Simulation summary

[r²SCAN+rVV10] orthorhombic BeYGe2(011) slab in Cmcm: E_vac − EF = 3.7 eV
[r2SCAN] NiAg5Al2 in P4/mmm, (103) surface, no spin: E_vac − EF = 4.4 eV
[r2SCAN] rhombohedral Re3C(11-23) slab in R-3c: E_vac − EF = 4.9 eV
[PBEsol] TaMn in Pm-3m, (211) surface, no spin: E_vac − EF = 4.0 eV
[r2SCAN] cubic Zn3Pt(221) slab in Pm-3m: E_vac − EF = 4.5 eV
[r2SCAN] monoclinic FeMnAs2(201) slab in C2/m: E_vac − EF = 4.8 eV
[r2SCAN] orthorhombic Ir3AgO8(201) slab in Cmmm: E_vac − EF = 6.2 eV
[r2SCAN] tetragonal Be4Cu3Pd(114) slab in I4/mmm: E_vac − EF = 5.1 eV
[r2SCAN] tetragonal ReMo4Si3(321) slab in I4/mcm: E_vac − EF = 4.5 eV
[r2SCAN] Y3N2S in P-3m1, (01-12) surface: E_vac − EF = 1.8 eV
[r2SCAN] GaTi4C3 MAX phase(10-10) slab: E_vac − EF = 3.9 eV
[r2SCAN] monoclinic W3Ta2Si10(11-1) slab in C2/m: E_vac − EF = 5.0 eV